Q: What does PBEsol ΔSCF on r2SCAN+rVV10 geometries give for an O atom (in C4H10AlO; bonded to C and Al, and to Hf of the surface) of the adsorbed product of the step O-H* + AlMe2(OiPr) → O-AlMe(OiPr)* + CH4 on OH-terminated amorphous HfO2 (6.7 OH nm⁻²) (coverage 0.84 per nm²) (remark: not checked against measurements; one small patch, and a learned potential made the glass; the product may have lower forms)?
A: The BE(O 1s) − BE(O 1s of O bonded to C and Al in AlMe2(OiPr) gas) is -0.56 eV.

Task: estimate the HSE06 ΔSCF result for an O atom (bonded to 2 Ga at 1.89 Å and 1 In at 2.15 Å; 4.5 Å from the defect's centre; 1.1 Å into the amorphous In3GaZn2O8 from the interface) at an O vacancy (charge +2; 1.1 Å into the amorphous In3GaZn2O8 from the interface) in a stack of amorphous In3GaZn2O8 capped with amorphous Al2O3 (remark: atoms' shifts narrowly missed their lab check; one small model of the interface; includes a wider rearrangement of the stack; not converged with the cell's size).
Answer: XPS binding-energy shift of O 1s from the same atom's defect-free value 1.33 eV

Q: What does r2SCAN ΔSCF give for an O atom (of a hydroxyl; neighbours Zn at 1.89 Å (which has 2 O), Zn at 1.97 Å (4 O); H at 0.984 Å; 0.98 Å from the defect) at interstitial H (charge -1; as a hydroxyl; nearest metals Zn at 2.3 Å, Zn at 2.4 Å, Ga at 2.6 Å, Zn at 2.9 Å and Ga at 2.9 Å) in amorphous GaZnO_x (Ga/Zn = 1/1) (remark: a learned potential made the glass; metals trap two of the electrons; includes a lasting rearrangement of the glass; without the cell's charged background, about 0.2 eV higher per unit of positive charge)?
A: The core-electron binding energy shift ΔCEBE of O 1s from the O mean in the defect-free film is 0.84 eV.

Task: estimate the r2SCAN ΔSCF on HSE06 geometries result for an O atom (bonded to 1 H at 0.96 Å and 2 Al at 1.76 to 1.98 Å; bonded to the added H; 1.3 Å into the amorphous Al2O3 from the interface) at interstitial H (charge +1; 0.3 Å into the amorphous Al2O3 from the interface) in a stack of Al2O3 on arsenic-terminated (001) In0.5Ga0.5As (remark: atoms' shifts narrowly missed their lab check; one small model of the interface; the alloy is an ordered stand-in; includes a wider rearrangement of the stack).
Answer: O 1s XPS peak shift toward higher binding energy from the average position inside the amorphous Al2O3 before the defect is introduced 1.34 eV

Q: What does LAK ΔSCF on r2SCAN geometries give for an O atom (neighbours Zn at 1.91 Å (which has 4 O), In at 2.08 Å (5 O), In at 2.15 Å (5 O); 2.53 Å from the defect) at interstitial H (charge -1; as H on metal; nearest metals In at 1.9 Å, In at 2.2 Å, Ga at 2.8 Å, Zn at 2.9 Å and In at 2.9 Å) in amorphous In-Ga-Zn oxide (In:Ga:Zn = 3:1:1) (remark: not checked against measurements; a learned potential made the glass; usually not the lowest form at this charge; without the cell's charged background, about 0.2 eV higher per unit of positive charge)?
A: The core-electron binding energy shift ΔCEBE of O 1s from the O mean in the defect-free film is -0.65 eV.

Task: estimate the HSE06 ΔSCF on r2SCAN+rVV10 geometries result for an O atom (in C5H12CuNO; bonded to C and Cu; accepting an H bond from O) of the adsorbed product of the step O-H* + Cu(dmap)2 → O-Cu(dmap)* + Hdmap (dmap = 1-dimethylamino-2-propoxo) on SiO2(101) (α-cristobalite, single SiOH: 4.9 nm⁻²) (coverage 0.61 per nm²) (remark: not checked against measurements; the product may have lower forms).
Answer: O 1s XPS peak shift in binding energy, referenced to O with 2 bonded H neighbours in H2O vapour -2.88 eV

Q: What does PBEsol ΔSCF on r2SCAN geometries give for an O atom (bonded to 2 Al at 1.80 to 1.95 Å and 1 Ta at 2.12 Å; 1.9 Å into the amorphous Al2O3 from the electrode's outer plane) in a stack of TaN(001)/amorphous Al2O3/TaN(001) (remark: atoms' shifts narrowly missed their lab check; one small model of the interface; the stack has a lower, rebuilt form; the shift's zero is unsure by a few tenths of an eV)?
A: The ΔEB(O 1s) relative to the a-Al2O3 average taken 3–5.5 Å from the metal electrode is -1.02 eV, the initial-state contribution to the O 1s core-level shift relative to the mean line in the amorphous Al2O3 at 3 to 5.5 Å from the metal is -0.30 eV and the O 1s final-state shift vs. the mean BE in a-Al2O3 at 3–5.5 Å from the metal is -0.72 eV.

Q: What does PBEsol ΔSCF on HSE06 geometries give for an O atom (bonded to 2 Si at 1.66 Å with an angle of 162°; 3.0 Å from the defect's centre; 2.7 Å into the amorphous SiO2 from the SiO2/HfO2 interface nearest the channel's lower face) at a Si dangling bond (backed by two Ge and one Si) with added OH (charge 0; 0.3 Å into the amorphous SiO2 from the Si0.75Ge0.25/SiO2 interface at the channel's lower face) in a stack of Si0.75Ge0.25(001) channel strained to Si with HfO2/SiO2 as gate dielectric (remark: atoms' shifts narrowly missed their lab check; one small model of the interface; the alloy is an ordered stand-in)?
A: The ΔEB(O 1s) relative to the average inside the defect-free amorphous SiO2 on the upper channel surface is 0.30 eV, the initial-state part of the O 1s shift relative to the mean line inside the amorphous SiO2 on the channel's upper face without the defect is 0.53 eV and the final-state (screening) part of the O 1s shift relative to the mean line inside the amorphous SiO2 on the channel's upper face without the defect is -0.23 eV.

Task: estimate the HSE06 ΔSCF result for an O atom (bonded to 4 Al at 1.82 to 1.99 Å; 4.8 Å from the defect's centre; 1.6 Å into the amorphous Al2O3 from the interface) at an O vacancy with added 2 F (charge 0; 1.8 Å into the amorphous Al2O3 from the interface) in a stack of amorphous SiO2 capped with amorphous Al2O3 (remark: atoms' shifts narrowly missed their lab check; one small model of the interface; includes a wider rearrangement of the stack).
Answer: O 1s XPS peak shift toward higher binding energy from the average position inside the amorphous Al2O3 before the defect is introduced 0.35 eV

Q: What does HSE06 ΔSCF on r2SCAN geometries give for an O atom (neighbours Ga at 1.85 Å (which has 4 O), Ga at 1.97 Å (5 O), In at 2.07 Å (4 O)) in amorphous InGaO_x (In/Ga = 1/5) (defect-free, quenched sample 7) (remark: not checked against measurements; a learned potential made the glass)?
A: The core-electron binding energy shift ΔCEBE of O 1s from the O mean in the defect-free film is 0.23 eV.

Task: estimate the HSE06 ΔSCF result for an O atom (bonded to 1 Ga at 1.81 Å, 1 Al at 1.83 Å and 1 Mg at 1.94 Å; bonded to the added Mg; 0.3 Å into the amorphous Al2O3 from the interface) at a Ga dangling bond (backed by two As and one O) with Mg in place of the Ga (charge +2; 0.2 Å into the amorphous Al2O3 from the interface) in a stack of Al2O3 on gallium-terminated (001) GaAs (remark: atoms' shifts narrowly missed their lab check; one small model of the interface; includes a wider rearrangement of the stack; atoms move off their sites; the defect has rebonded away from its first site).
Answer: O 1s XPS peak shift toward higher binding energy from the average position inside the amorphous Al2O3 before the defect is introduced -0.68 eV

Q: What does r2SCAN ΔSCF give for an O atom (neighbours Zn at 1.97 Å (which has 4 O), Zn at 1.97 Å (5 O), In at 2.16 Å (5 O), In at 2.21 Å (5 O); 3.61 Å from the defect) at an O vacancy (charge +2; the missing O was bonded to 2 In and 2 Zn; nearest metals Zn at 2.1 Å, Zn at 2.3 Å, In at 2.4 Å, In at 2.4 Å and Zn at 2.8 Å) in amorphous InZnO_x (In/Zn = 1/2) (remark: not checked against measurements; a learned potential made the glass; includes a lasting rearrangement of the glass; without the cell's charged background, about 0.2 eV higher per unit of positive charge)?
A: The core-electron binding energy shift ΔCEBE of O 1s from the O mean in the defect-free film is -0.10 eV.

Task: estimate the PBEsol ΔSCF on HSE06 geometries result for an O atom (bonded to 2 Si at 1.59 to 1.70 Å with an angle of 134°; 1.8 Å from the defect's centre; 2.1 Å into the amorphous SiO2 from the interface at the C face (000-1) of 4H-SiC) at an O vacancy (charge +2; 1.5 Å into the amorphous SiO2 from the interface at the C face (000-1) of 4H-SiC) in a stack of nitrided SiO2 on the 4H-SiC{0001} faces (remark: atoms' shifts narrowly missed their lab check; one small model of the interface; a final state kept from drawing electrons into an empty level).
Answer: O 1s XPS peak shift toward higher binding energy from the average position inside the amorphous SiO2 before the defect is introduced 1.70 eV, oxygen 1s chemical shift excluding final-state screening, referred to the average photoemission line inside the amorphous SiO2 film without the defect 2.49 eV and final-state relaxation component of the oxygen 1s photoemission shift from the average line inside the amorphous SiO2 before the defect is introduced -0.79 eV

Task: estimate the HSE06 ΔSCF on r2SCAN geometries result for an O atom (neighbours Zn at 1.88 Å (which has 3 O), In at 2.01 Å (4 O), In at 2.08 Å (6 O); 2.96 Å from the defect) at an O vacancy holding one H (charge +1; as H on metal; the missing O was bonded to 1 In, 1 Ga and 1 Zn; nearest metals Ga at 1.9 Å, Zn at 2.2 Å, Zn at 2.7 Å, In at 3.0 Å and Ga at 3.7 Å) in amorphous In-Ga-Zn oxide (In:Ga:Zn = 2:1:2) (remark: not checked against measurements; a learned potential made the glass; without the cell's charged background, about 0.2 eV higher per unit of positive charge).
Answer: core-electron binding energy shift ΔCEBE of O 1s from the O mean in the defect-free film -0.06 eV

Q: What does r2SCAN ΔSCF on HSE06 geometries give for an O atom (bonded to 3 Si at 1.75 to 1.85 Å; 0.1 Å from the defect's centre; 0.3 Å into the amorphous Si4O5N2 from the interface) at an N vacancy (charge +1; 0.4 Å into the amorphous Si4O5N2 from the interface) in a stack of Si4O5N2/Si(001) interface (remark: atoms' shifts narrowly missed their lab check; one small model of the interface; atoms move off their sites)?
A: The XPS binding-energy shift of O 1s from the same atom's defect-free value is 1.87 eV.

Q: What does PBEsol ΔSCF on HSE06 geometries give for an O atom (bonded to 1 S at 1.53 Å and 1 Ga at 1.92 Å with an angle of 131°; bonded to the added S; 3.4 Å into the amorphous InGaZnO4 from the interface) at an O vacancy with added S (charge +6; 2.8 Å into the amorphous InGaZnO4 from the interface) in a stack of amorphous InGaZnO4 capped with amorphous SiO2 (remark: atoms' shifts narrowly missed their lab check; one small model of the interface; includes a wider rearrangement of the stack; an unsure alignment; atoms move off their sites; the passivant doesn't stay bonded at the defect)?
A: The O 1s XPS peak shift toward higher binding energy from the average position inside the amorphous InGaZnO4 before the defect is introduced is 2.30 eV, the oxygen 1s chemical shift excluding final-state screening, referred to the average photoemission line inside the amorphous InGaZnO4 film without the defect is 1.68 eV and the final-state relaxation component of the oxygen 1s photoemission shift from the average line inside the amorphous InGaZnO4 before the defect is introduced is 0.62 eV.

Q: What does PBEsol ΔSCF on HSE06 geometries give for an O atom (bonded to 2 Si at 1.60 to 1.64 Å with an angle of 133°; 5.9 Å from the defect's centre; 2.5 Å into the amorphous SiO2 from the interface) at an O vacancy (charge 0; 3.4 Å into the amorphous SiO2 from the interface) in a stack of m-HfO2(001)/a-SiO2 heterostructure (remark: atoms' shifts narrowly missed their lab check; one small model of the interface)?
A: The XPS binding-energy shift of O 1s from the same atom's defect-free value is 0.00 eV, the O 1s initial-state shift referenced to the same atom without the defect is -0.01 eV and the final-state component of the O 1s CLS vs. the same atom in the defect-free cell is 0.01 eV.

Task: estimate the r2SCAN ΔSCF result for an O atom (neighbours Ga at 1.90 Å (which has 4 O), Zn at 2.03 Å (4 O), Zn at 2.14 Å (4 O), In at 2.17 Å (4 O)) in amorphous InGaZnO_x (In/Ga/Zn molar ratio 1/1/4) (defect-free, quenched sample 6) (remark: not checked against measurements; a learned potential made the glass).
Answer: core-electron binding energy shift ΔCEBE of O 1s from the O mean in the defect-free film 0.33 eV

Q: What does LAK ΔSCF on r2SCAN geometries give for an added O atom (bonded to 3 Zr at 2.08 to 2.10 Å; 4.3 Å into the monoclinic ZrO2(010) from the electrode's outer plane) at interstitial O (4.3 Å into the monoclinic ZrO2(010) from the electrode's outer plane) in a stack of O-enriched TiN(001)/monoclinic ZrO2(010)/TiN(001) heterostructure (O excess of 5.5 nm⁻²) (remark: atoms' shifts narrowly missed their lab check; one small model of the interface; includes a wider rearrangement of the stack; the shift's zero is unsure by a few tenths of an eV)?
A: The O 1s CLS vs. the average BE 3–5.5 Å from the metal in defect-free m-ZrO2(010) is -0.02 eV.

Q: What does HSE06 ΔSCF on r2SCAN+rVV10 geometries give for an O atom (in a molecule with no bond to the surface; bonded to P; accepting 2 H bonds from O) of intact adsorbed BuPO3H2 on hydroxylated α-Al2O3(0001) surface with 15.3 bridging OH groups per nm² (coverage 0.73 per nm²) (remark: not checked against measurements)?
A: The core-level O 1s binding-energy shift (relative to O bonded to P in gaseous BuPO3H2) is -1.53 eV.

Q: What does HSE06 ΔSCF on r2SCAN geometries give for an O atom (of a hydroxyl; neighbours Ga at 1.99 Å (which has 5 O), Zn at 2.07 Å (5 O), Zn at 2.16 Å (3 O); H at 0.973 Å; 0.97 Å from the defect) at interstitial H (charge -1; as a hydroxyl; nearest metals Zn at 2.5 Å, Ga at 2.5 Å, Zn at 2.6 Å, Ga at 2.8 Å and Ga at 3.0 Å) in amorphous GaZnO_x (Ga/Zn = 5/1) (remark: a learned potential made the glass; metals trap two of the electrons; without the cell's charged background, about 0.2 eV higher per unit of positive charge)?
A: The core-electron binding energy shift ΔCEBE of O 1s from the O mean in the defect-free film is 0.92 eV.

Q: What does HSE06 ΔSCF give for an O atom (bonded to 1 Si at 1.70 Å, 1 Hf at 2.11 Å and 1 Zr at 2.24 Å; 2.4 Å from the defect's centre; 0.4 Å into the orthorhombic Hf0.5Zr0.5O2 from the interface) at an O vacancy with 2 La in place of Zr and Hf beside it (charge 0; 0.8 Å into the orthorhombic Hf0.5Zr0.5O2 from the interface) in a stack of orthorhombic Hf0.5Zr0.5O2(100)/amorphous SiO2 stack (remark: atoms' shifts narrowly missed their lab check; one small model of the interface; the alloy is an ordered stand-in)?
A: The XPS binding-energy shift of O 1s from the same atom's defect-free value is 0.43 eV.

Q: What does LAK ΔSCF on r2SCAN geometries give for the O atom (of those within 4 Å) whose 1s level changes most at an O vacancy (charge +2) in amorphous InZnO_x (In/Zn = 1/1) (remark: not checked against measurements; a learned potential made the glass; without the cell's charged background, about 0.2 eV higher per unit of positive charge; some sites aren't minima in HSE06; some sites include a lasting rearrangement of the glass)?
A: The chemical shift of the O 1s binding energy with respect to its average in the defect-free film, averaged over the 6 O atoms bound to 1 In and 3 Zn is 0.61 eV.

Q: What does HSE06 ΔSCF on r2SCAN geometries give for Mg_Zr–V_O in m-zirconia (charge -2, on the O site with 4 Zr at 2.15 to 2.27 Å, atom: O with 2 Zr at 2.00 to 2.09 Å and 1 Mg at 2.02 Å, 2.0 Å from the defect) (remark: such values missed their lab check)?
A: The O 1s core-level shift relative to the same site in the perfect crystal is -0.81 eV and the O 1s BE shift referenced to the mean over O sites in the pristine host is -1.06 eV.

Q: What does all-electron r2SCAN ΔSCF on r2SCAN+rVV10 geometries give for an O atom (bonded to H and N) of gaseous nitric acid (HNO3) (isolated molecule)?
A: The O 1s XPS peak shift in binding energy, referenced to O with 2 bonded H neighbours in H2O vapour is 1.28 eV.

Task: estimate the PBEsol ΔSCF on r2SCAN+rVV10 geometries result for an O atom (in C2H3O2; bonded to C, and to 2 La of the surface; accepting an H bond from O) of the adsorbed product of the step OH* + AcOH → OAc* + H2O on hydroxyl-terminated hexagonal La2O3(0001) with a surface OH density of 10.0 nm⁻² (coverage 0.83 per nm²) (remark: its lab check passed, but had no case like this; one of several forms of this termination; the surface is metastable, as it has a lower form; the substrate's O line converged slowly; the product may have lower forms; a little less sure, as it converged slowly).
Answer: O 1s CLS relative to the substrate component 3.32 eV

Q: What does LAK ΔSCF on r2SCAN geometries give for an O atom (neighbours Ga at 1.88 Å (which has 4 O), Zn at 1.97 Å (4 O), In at 2.22 Å (6 O), Ga at 2.26 Å (5 O); 3.1 Å from the defect) at an O vacancy holding two H (charge 0; as two H on metals; the missing O was bonded to 2 Ga and 2 Zn; nearest metals Zn at 1.9 Å, Ga at 2.0 Å, Ga at 2.1 Å, Zn at 2.4 Å and Zn at 3.4 Å) in amorphous InGaZnO_x (In/Ga/Zn molar ratio 1/3/2) (remark: not checked against measurements; a learned potential made the glass)?
A: The core-electron binding energy shift ΔCEBE of O 1s from the O mean in the defect-free film is -0.02 eV.

Q: What does HSE06 ΔSCF on r2SCAN geometries give for an O atom (neighbours In at 2.18 Å (which has 5 O), In at 2.26 Å (5 O), In at 2.31 Å (6 O), In at 2.35 Å (5 O); 2.15 Å from the defect) at an O vacancy (charge +2; the missing O was bonded to 2 In and 1 Zn; nearest metals Zn at 1.9 Å, In at 1.9 Å, In at 2.3 Å, In at 3.1 Å and In at 3.2 Å) in amorphous InGaZnO_x (In/Ga/Zn molar ratio 4/1/1) (remark: not checked against measurements; a learned potential made the glass; without the cell's charged background, about 0.2 eV higher per unit of positive charge)?
A: The core-electron binding energy shift ΔCEBE of O 1s from the O mean in the defect-free film is -0.20 eV.

Q: What does HSE06 ΔSCF give for an O atom (bonded to 1 B at 1.36 Å and 1 Si at 1.67 Å with an angle of 136°; bonded to the added B; 0.3 Å into the Si from the Si/SiO2 interface at the channel's upper face) at a Si dangling bond (backed by two Si and one O) with B in place of the Si (charge 0; 1.0 Å into the Si from the Si/SiO2 interface at the channel's upper face) in a stack of HfO2 on Si(001) with an interfacial SiO2 layer (remark: atoms' shifts narrowly missed their lab check; one small model of the interface)?
A: The XPS binding-energy shift of O 1s from the same atom's defect-free value is 0.41 eV.

Task: estimate the r2SCAN ΔSCF result for an O atom (neighbours Ga at 1.83 Å (which has 4 O), Ga at 1.86 Å (5 O), In at 2.16 Å (6 O)) in amorphous InGaO_x (In/Ga = 1/1) (defect-free, quenched sample 6) (remark: not checked against measurements; a learned potential made the glass).
Answer: core-electron binding energy shift ΔCEBE of O 1s from the O mean in the defect-free film 0.35 eV

Task: estimate the PBEsol ΔSCF on r2SCAN geometries result for Y on Zr's site next to a vacancy of O in ZrSiO4 (I41/amd) (charge +1, atom: O with 2 Si at 1.65 to 1.75 Å and 1 Zr at 2.33 Å, 4.2 Å from the defect) (remark: such values missed their lab check).
Answer: O 1s core-electron binding energy shift (ΔCEBE) relative to the pristine lattice 1.49 eV

Task: estimate the r2SCAN ΔSCF result for an O atom (neighbours Ga at 1.81 Å (which has 4 O), Ga at 1.90 Å (4 O), In at 2.13 Å (6 O); 3.4 Å from the defect) at an O vacancy (charge 0; the missing O was bonded to 1 In and 2 Ga; nearest metals In at 1.5 Å, Ga at 1.9 Å, In at 3.2 Å, Ga at 3.2 Å and Ga at 3.4 Å) in amorphous InGaO_x (In/Ga = 2/1) (remark: not checked against measurements; a learned potential made the glass; includes a lasting rearrangement of the glass).
Answer: core-electron binding energy shift ΔCEBE of O 1s from the O mean in the defect-free film 0.27 eV